Simulation summary

According to r²SCAN, LaYSi2O7 (C2) (remark: doubtful: the cell and its end members may not have kept one structure) has an energy of mixing from Y2Si2O7 and La2Si2O7 in the C2/m structure of -3.424 meV/atom.